First-principles data

When an oxygen divacancy (V_O–V_O) in monoclinic hafnium(IV) oxide (at O sites with 4 Hf neighbors (average 2.20 Å) and 3 Hf neighbors (average 2.08 Å), spin moment 0 μB in the +2 charge state and 1 μB in the +1 charge state, with the +2 charge state in a metastable structure) is calculated with DD-r2SCAN (remark: the pair isn't bound at some charges), the transition level above valence band (+2/+1) is 4.05 eV and the transition level below conduction band (+2/+1) is 2.53 eV.

We ran DFT-PBEsol on the band of the bend of OH bonded to Si (mixed with the Si-O stretch of OH bonded to Si; motion of the slab's own bonds; 2 modes per cell) at the reacting site before the step O-H* + SiMe2(NMe2)2 → O-SiMe(NMe2)2* + CH4 on α-cristobalite SiO₂(101) slab bearing 4.9 single silanols (≡Si-OH) per square nanometer of surface (slab model with a cell area of 1.6 nm²) (remark: not checked against measurements) and found that its infrared intensity (per cell, field normal to the surface) is 30 km/mol.

When I/4H-SiC(112̄0) at 3.7 I per nm², starting from the bare surface (in-plane supercell area: 1.07 nm2) is calculated with r2SCAN+rVV10 (remark: this method missed its lab check on level shifts), the highest occupied level of the slab's upper half (relative to vacuum) is -5.29 eV and the lowest unoccupied level of the slab's upper half (relative to vacuum) is -4.33 eV.

When an isolated W atom adsorbed on Ir(111) covered by two pseudomorphic Rh overlayers is calculated with DFT-PBEsol (remark: the same calculation in r2SCAN+rVV10 missed its lab check on metal adatoms; the added element's arrangement is assumed), the adsorption energy from the free atom (negative if bound) is -7.733 eV.

When an O atom (bonded to 2 Ga and 2 Zn; 2.57 Å from the defect) at an O vacancy with one H 2.5 Å away (charge -1; as H on metal; the missing O was bonded to 1 Ga and 2 Zn; the metals nearest to the vacant site are Ga at 1.6 Å, Zn at 1.7 Å, Zn at 2.2 Å, Ga at 2.9 Å and Ga at 3.3 Å) in amorphous Ga-Zn-O with Ga:Zn = 1:1 is calculated with DFT (r2SCAN) (remark: not checked against measurements; a learned potential made the glass; metals trap two of the electrons; without the cell's charged background, about 0.2 eV higher per unit of positive charge; with the core hole its sign may differ), the initial-state O 1s binding-energy shift (relative to its element's mean in the defect-free film) is -0.30 eV and the initial-state O 1s binding-energy shift (relative to the same atom without the defect) is 0.08 eV.

We ran HSE06 + one-dimensional multiphonon theory on S on O's site in HfZrO4 (Pc) (on the O site with 2 Hf + 2 Zr neighbours at a mean 2.19 Å, net spin 0 μB at charge +4 and 1 μB at charge +3, in a metastable form at charge +3) (remark: it has rearranged away from the named sites; one charge is never the lowest (negative U); the carrier changes its orbital on the way; one vibration describes it poorly; from an extrapolated curve; near or past the s-wave limit, so it only shows fast capture; such values missed their lab check badly, and real capture can be far faster) and found that its direct multiphonon capture cross-section at 300 K (electron capture at charge +4) is 6.2e-12 cm², its direct multiphonon capture cross-section at 150 K (electron capture at charge +4) is 1.4e-11 cm², its direct multiphonon capture cross-section at 450 K (electron capture at charge +4) is 3.6e-12 cm², its direct multiphonon capture coefficient at 300 K (electron capture at charge +4) is 5.3e-05 cm³/s and its activation energy of the capture cross-section near 300 K (electron capture at charge +4) is -0.03 eV.

When aluminum-doped, cation-deficient Zn₀.₆₇Mg₀.₃₃O, hexagonal BN-like polymorph with planarity enforced, 12.5% dopant and 6.25% compensating vacancies on cation sites (fully relaxed, single Zn₂₃Mg₁₆Al₆O₄₈ SQS) is calculated with DFT (LDA) (remark: not checked against measurements), the energy relative to the wurtzite phase is -4.8 meV per formula unit.

We ran HSE06 ΔSCF on a Hf atom (bonded to 5 O at 1.92 to 2.18 Å; 3.6 Å from the defect's centre; 1.2 Å into the monoclinic HfO2 from the interface) at an O vacancy (charge +2; 3.4 Å into the monoclinic HfO2 from the interface) in a stack of monoclinic HfO2(001) on amorphous SiO2 (remark: atoms' shifts narrowly missed their lab check; one small model of the interface; atoms move off their sites; the defect has rebonded away from its first site; the frozen core made Hf's shifts 21% too large in test molecules) and found that its core-level Hf 4f binding-energy shift (relative to the mean line inside the monoclinic HfO2 without the defect) is 1.16 eV.

We ran r2SCAN on r2SCAN+rVV10 geometries on a Ti atom (in C6H18N3Ti; bonded to 3 N, and to 3 Cu of the surface) of the adsorbed product of the step Ti(NMe2)4 → Ti(NMe2)3* + NMe2* on pristine copper (100) substrate (adsorbed at a surface density of 0.99 × 10¹⁴ per cm²) (remark: the product may have lower forms) and found that its Bader charge of Ti (ground state) is 1.82 e, its Bader charge of Ti (with the core hole, counting its charge) is 1.43 e and its adsorbate's gain of Bader electrons with the core hole (which overstates the charge transfer) is 1.13.

When chlorine incorporated in place of oxygen in an amorphous In-Zn-O network (In-to-Zn ratio of 1 to 5) (averaged across sites) is calculated with r2SCAN + transition-state theory (remark: a learned potential made the glass; not checked against measurements; a lower hop is often missed; one hop doesn't show how mobile it is), the log10 of the lowest-barrier hop's rate per second (charge +1, Cl moves to another place, at 100 °C) is -3.2, the log10 of the lowest-barrier hop's rate per second (charge +1, Cl moves to another place, at 250 °C) is 1.3 and the log10 of the lowest-barrier hop's rate per second (charge +1, Cl moves to another place, at 400 °C) is 3.8.

We ran transition-state theory on r2SCAN+rVV10 on the etch step (*N)2GeF2 + HF(g) → (*N)GeF3···*NH (HF adding across the Ge-N back bond; once the site has reacted with 1 HF; Ge in place of the reacting Si atom; the site also has a dative bond to *NH2) on β-Si₃N₄(0001) terminated with 6.0 NH₂/nm² and 6.0 NH/nm² (in-plane supercell area: 1.50 nm2) (remark: this method missed its lab check on barriers) and found that its log10 of the rate of crossing the barrier in s⁻¹ (from the gas at 1 Torr, per free site, 250 °C) is 4.3, its log10 of the rate of crossing the barrier in s⁻¹ (from the gas at 1 Torr, per free site, 600 °C) is 3.3, its log10 of the rate constant of crossing the barrier in s⁻¹ (from the adsorbed state, 25 °C) is 1.3, its log10 of the rate constant of crossing the barrier in s⁻¹ (from the adsorbed state, 250 °C) is 6.0 and its log10 of the rate constant of crossing the barrier in s⁻¹ (from the adsorbed state, 600 °C) is 8.5.

We ran rev-vdW-DF2 on the band of the Si-N stretch of N bonded to two C and Si (one mode per cell) at the reacting site before the step O-H* + O-SiMe2(NMe2)* → (O)2SiMe2* + HNMe2 (earlier: SiMe2(NMe2)2 binds at O-H and loses NMe2 as HNMe2) on hydroxylated α-Al₂O₃(0001) slab bearing 15.3 bridging OH per square nanometer of surface (slab model with a cell area of 1.4 nm²) (remark: not checked against measurements; less sure, as it couples to atoms that were held) and found that its infrared intensity (per cell, field normal to the surface) is 0.1 km/mol.

When the reaction NH2(surface) + 1/2 Cl2(g) → Cl(surface) + 1/2 N2(g) + H2(g) on GaN(0001) having three Ga–NH₂ and one Ga–NH₃ per four top-layer Ga atoms, with 1.0 Ga–NH₂ per nm² then converted to Ga–Cl (in-plane supercell area: 1.05 nm2) is calculated with rev-vdW-DF2//r2SCAN+rVV10 (remark: not checked against measurements; the polar slab has an unscreened field), the mean reaction energy (from zero up to this coverage) is -1.31 eV.